Simulation summary

r2SCAN + dilute-defect thermodynamics run on Ni2Si in Pnma, Si-rich by 0.2 at.% (remark: this method missed its lab check on diffusion in compounds; a lower path may exist) finished: effective activation energy at 300 °C of diffusion by the Si vacancy, formation plus migration (along a) = 4.88 eV, effective activation energy at 300 °C of diffusion by the Ni antisite-vacancy pair, formation plus migration (along a) = 8.41 eV, effective activation energy at 300 °C of diffusion by the divacancy, formation plus migration (along a) = 3.68 eV
r2SCAN+SOC run on CuAuSn in I4/mmm (remark: not checked against measurements) finished: ballistic conductance per area (across the (001) plane) = 0.507 ×10¹⁵ S/m², ballistic conductance per area (across the (100) plane) = 0.744 ×10¹⁵ S/m², ballistic conductance per area (across the (110) plane) = 0.720 ×10¹⁵ S/m², ballistic conductance per area (across the (101) plane) = 0.743 ×10¹⁵ S/m², ballistic conductance per area (across the (111) plane) = 0.721 ×10¹⁵ S/m², ballistic conductance per area (mean over all planes) = 0.676 ×10¹⁵ S/m²
rev-vdW-DF2//r2SCAN+rVV10 run on clean molybdenum (110) surface, reaction Cl* + SiMe3* → SiMe3Cl (ligand's removal by a reducing agent's fragment; following SiMe3Cl → SiMe3* + Cl*; the grafted Si is bonded to three Mo of the surface), 1.12 nm² supercell (remark: not checked against measurements) finished: activation barrier = 2.13 eV, reverse barrier (from the adsorbed products) = 0.44 eV, overall barrier (largest rise from any state to a later one, desorption included) = 2.35 eV
r2SCAN+rVV10 on rev-vdW-DF2 geometries run on bare (001) surface of the monoclinic polymorph of HfO2, ordered monolayer of the sulfonic acid C8H18O3S (R-SO3H → RSO3* + H*, R = octyl, H* on a surface anion), areal density 3.79 nm⁻², 1-molecule supercell (remark: this kind of calculation missed its lab check; such changes were mostly too negative) finished: change in work function on coating (the step in the vacuum level, with no band bending) = -1.27 eV
r2SCAN on HSE06 geometries run on InGaZnO4 in P2/m, V_In–Si_Ga pair, Ga and Zn ordered in rows, charge -1, spin 1/2, on the In site with 6 O at a mean 2.19 Å, about C1 symmetry, nucleus: In with 6 O at 2.09 to 2.26 Å, 2.24 Å from the atom with the most spin finished: quadrupole coupling eQVzz/h of ¹¹⁵In = 139 MHz, net spin on the atom (in its Voronoi cell) = -0.006 electrons
HSE06-D3(BJ)//r2SCAN+rVV10 run on Cl-covered Si0.5Ge0.5(001)-2×1, strained to the lattice of Si (−2.0%), reaction H2(g) + Cl* → H* + HCl(g) (exchange with a surface group; the two bonds swap partners) at a surface Si atom, 2.36 nm² cell (remark: not checked against measurements; one random arrangement of the alloy) finished: adsorption energy before reaction (negative if bound) = -0.05 eV, reaction energy (from the separated reactants to the separated products) = 0.74 eV, reaction energy (from the separated reactants to the adsorbed products, before desorption) = 0.53 eV, desorption energy of the gaseous product = 0.22 eV
GGA-PBEsol run on diffusion of the Si self-interstitial along the coincidence interface of Si-terminated CoSi2(111) with Ta-terminated WC-type TaN(0001), 7:12 supercell match, relative rotation 10.9°, with the strain (-2.2% and -2.2%) applied to TaN (remark: the same calculation in r2SCAN missed its lab check; an idealized interface; may depend on the cell's width; the defect's lowest form includes an antisite, and might come apart) finished: segregation energy from the same defect in bulk CoSi2 (negative if bound) = -0.84 eV
r²SCAN run on amorphous In2O3, O atom (bonded to 3 In; 2.81 Å from the defect) at interstitial H (charge -1; as H on metal; nearest metals In at 1.9 Å, In at 2.0 Å, In at 2.8 Å, In at 2.8 Å and In at 3.3 Å) (remark: such values missed their lab check; a learned potential made the glass; usually not the lowest form at this charge) finished: quadrupole coupling C_Q of ¹⁷O = 3.58 MHz, field-gradient asymmetry η = 0.28